r²SCAN with half a core hole run on low-density amorphous structure of InGaZnO4 at 4.75 grams per cubic centimetre, O atom (neighbours Ga at 1.82 Å (which has 4 O), In at 2.10 Å (5 O), In at 2.13 Å (6 O)), defect-free quenched configuration #2, spectral broadening 1 eV, measured ZnO peak used as the energy calibration standard (remark: such values missed their lab check; a learned potential made the glass) finished: onset of the O K-edge absorption (where the cross-section reaches 0.25 Mb) = 531.86 eV, centroid of the O K-edge absorption (over 528 to 548 eV) = 539.02 eV, peak energy of the O K-edge absorption (the only peak) = 538.5 eV